According to DFT-HSE06, β′-TaRu (+1% biaxial strain in the (100) plane, other dimensions held) has an electronic density of states near the Fermi level (within about 0.2 eV) of 0.634 states/eV per atom and a ⟨vF⟩ of 7.197 10⁵ m/s.
At the DFT (LDA) level, RuCoSi (P4/nmm) shows an electronic density of states near the Fermi level (within about 0.2 eV) of 1.325 states/eV per atom and a maximum local spin moment of 0.000 μ_B.
According to DFT-HSE06, LaYSbBi (R3m, #160) has an electronic density of states near the Fermi level (within about 0.2 eV) of 0.097 states/eV per atom, a G_VRH of 33.74 GPa, a Hill Young's modulus EH of 84.56 GPa, a single-crystal elastic constant C11 of 100.2 GPa, a single-crystal elastic constant C12 of 29.66 GPa and a single-crystal elastic constant C13 of 41.82 GPa.
According to DFT-PBEsol, the Mn-Rh-Ni-Pd compound Mn2Rh4NiPd (Cmmm, #65) (on the lattice of Ti2Rh4NiPd) has an electronic density of states near the Fermi level (within about 0.2 eV) of 1.247 states/eV per atom, a spin polarization near the Fermi level of 32.01 % and a maximum local spin moment of 3.127 μ_B.
At the DFT-r2SCAN level, the Y-Pt-Sn compound YPt2Sn (P6_3/mmc, #194) (+3% uniaxial strain along [1-100]) shows an electronic density of states near the Fermi level (within about 0.2 eV) of 0.428 states/eV per atom, an energy difference ΔE with respect to the unstrained lattice of 8.087 meV per atom and a uniaxial normal stress (compression negative) of 4.126 GPa.
According to v2-sregTM, 1T-ZrTe2 (P-3m1) (+1% uniaxial strain along [11-20]) has an electronic density of states near the Fermi level (within about 0.2 eV) of 0.264 states/eV per atom and a ⟨vF⟩ of 3.914 10⁵ m/s.
According to DFT-PBEsol, the Fe-Co-Ag-Ga compound FeCo4AgGa2 (P4/mmm, #123) has an electronic density of states near the Fermi level (within about 0.2 eV) of 0.853 states/eV per atom, a spin polarization near the Fermi level of -42.79 %, a maximum local spin moment of 2.648 μ_B, a MCA energy (positive for easy-axis anisotropy) of -0.030 meV per atom, a volumetric magnetocrystalline anisotropy Kmc (positive for easy axis, negative for easy plane) of -0.405 MJ/m³ and an orbital magnetic moment of the most magnetic element of 0.052 μ_B.
At the DFT-PBEsol level, the silver indium bismuth antimonide Ag6In2BiSb (P-6m2, #187) shows an electronic density of states near the Fermi level (within about 0.2 eV) of 0.420 states/eV per atom.
At the DFT-PBEsol level, the magnesium zinc antimonide Mg2ZnSb2 (Ibam, #72) shows an electronic density of states near the Fermi level (within about 0.2 eV) of 0.177 states/eV per atom.
At the DFT-PBEsol level, the hafnium zirconium molybdenum silicide HfZr4MoSi4 (P4/m, #83) shows an electronic density of states near the Fermi level (within about 0.2 eV) of 0.477 states/eV per atom.
At the DFT-r2SCAN level, the Nb-Co-Cu compound NbCoCu4 (F-43m, #216) (+3% biaxial strain in the (001) plane) (remark: doubtful: the average over energy may be far from the value at the Fermi level itself, and can even change the other way) shows an electronic density of states near the Fermi level (within about 0.2 eV) of 0.377 states/eV per atom.
According to HSEsol, Fe3Co4Ni3 (P3m1) has an electronic density of states near the Fermi level (within about 0.2 eV) of 0.489 states/eV per atom, a spin polarization near the Fermi level of -57.17 % and a maximum local spin moment of 3.060 μ_B.
At the DFT-r2SCAN level, the Ir-Cu-Al compound Ir3CuAl6 (P3m1, #156) (+1% biaxial strain in the (0001) plane) shows an electronic density of states near the Fermi level (within about 0.2 eV) of 0.397 states/eV per atom, an energy difference ΔE with respect to the unstrained lattice of 2.918 meV per atom and an avg. in-plane stress (+ = tension) of 2.958 GPa.
According to WC, B19 TiPt (+4.5% uniaxial strain along [010], other dimensions held) has an electronic density of states near the Fermi level (within about 0.2 eV) of 1.216 states/eV per atom, a ⟨vF⟩ of 2.702 10⁵ m/s, an energy difference ΔE with respect to the unstrained lattice of 31.79 meV per atom and a uniaxial normal stress (compression negative) of 13.14 GPa.
At the v2-sregTM level, β-Ta2N (-1.5% biaxial strain in the (0001) plane) shows an electronic density of states near the Fermi level (within about 0.2 eV) of 0.341 states/eV per atom.
At the DFT (LDA) level, PbHgSeTe (P4mm) (remark: doubtful) shows an electronic density of states near the Fermi level (within about 0.2 eV) of 0.486 states/eV per atom.
According to DFT-HSE06, La2ZrSn2 (Immm) has an electronic density of states near the Fermi level (within about 0.2 eV) of 0.573 states/eV per atom, a G_VRH of 40.62 GPa, a Hill Young's modulus EH of 101.1 GPa, a ν_VRH of 0.245, a longitudinal wave speed cL in a polycrystal of 4.257 km s⁻¹ and a speed of sound (shear waves, polycrystal) of 2.474 km s⁻¹.
According to DFT-r2SCAN, the Hf-Rh-Ni compound Hf5RhNi4 (P4/mmm, #123) has an electronic density of states near the Fermi level (within about 0.2 eV) of 0.813 states/eV per atom.
According to DFT-r2SCAN, the calcium cobalt ruthenium germanide CaCoRuGe2 (I-4m2, #119) (+2.4% uniaxial strain along [001], other dimensions held) has an electronic density of states near the Fermi level (within about 0.2 eV) of 0.565 states/eV per atom, an energy difference ΔE with respect to the unstrained lattice of 4.138 meV per atom and a uniaxial normal stress (compression negative) of 3.280 GPa.
At the DFT-PBEsol level, Y5AsSe4 (Immm) shows an electronic density of states near the Fermi level (within about 0.2 eV) of 0.432 states/eV per atom.
At the LAK level, the Ta-Al compound TaAl (P4/mmm, #123) (on the lattice of TaRu) shows an electronic density of states near the Fermi level (within about 0.2 eV) of 0.613 states/eV per atom and a ⟨vF⟩ of 5.712 10⁵ m/s.
According to r2SCAN-L, Mg3TiRh4 (P4/mmm) has an electronic density of states near the Fermi level (within about 0.2 eV) of 0.393 states/eV per atom.
According to AM05, the Ba-Mg-La-Fe compound BaMg2LaFe (P4/mmm, #123) has an electronic density of states near the Fermi level (within about 0.2 eV) of 0.893 states/eV per atom.
According to AM05, the Zr-Ru-Co-In compound ZrRuCoIn (F-43m, #216) has an electronic density of states near the Fermi level (within about 0.2 eV) of 0.188 states/eV per atom and a ⟨vF⟩ of 3.336 10⁵ m/s.